Calculated properties

In experiments on AgF2 (orthorhombic, Pbca), the ordered moment is 0.66 μB (for Ag, 4.2 K). PBE gives AgF2 (Pa-3) a maximum on-site magnetic moment of 0.55 μ_B, a magnetisation μ_0M of 0.28 T, a magnitude of the spin polarization at the Fermi level of 79 % and a lowest energy among non-FM spin configurations, referenced to FM of 11 meV per magnetic atom. PBE predicts that Hf4Os7Si6 (No. 229) has a cell volume per atom of 15.4 Å³ per atom. r²SCAN gives Li2Dy3Mg4Ge5 (No. 166) (remark: 4f levels left out) a calculated energy band gap of 0.00 eV. r2SCAN+U+rVV10 predicts that Fe(SO4)F (iron fluorosulfate) (No. 15) has a calculated smallest valence-to-conduction band separation at the same k-point of 2.69 eV.